Computed values

compound & system & theory & remark & result \\
\hline
H-terminated Ge(111) with one H per top-layer Ge atom & etch step (*Ge)3Ge(NH2) + HF(g) → (*Ge)2GeF(NH2) + *GeH (HF breaking the Ge-Ge back bond), in-plane supercell area: 1.25 nm2 & ωB97M-V//r2SCAN+rVV10 & not checked against measurements & reactant adsorption energy before reaction (negative means binding) -0.60 eV; E(product) − E(separated reactants) 0.39 eV \\
α-cristobalite SiO2(101) at a hydroxyl coverage of 4.9 nm⁻² (one OH per silanol Si) & reaction O-SiH3* + HCOOH → O-SiH2(O2CH)* + H2 (co-reactant's ligand exchange; following O-H* + SiH3(NiPr2) → O-SiH3* + HNiPr2; the grafted Si is bonded to one O of the surface), computational cell spanning 1.63 nm^2 & r2SCAN+rVV10 & not checked against measurements & E_ads before reaction (negative = bound) -0.78 eV; reaction energy from separated reactants to separated products -0.91 eV; E(separated products) − E(separated reactants) at the best site found -1.28 eV; net energy change for adsorption plus surface reaction, starting from separated reactants and excluding product desorption -0.95 eV; ΔE for desorption of the volatile product 0.04 eV \\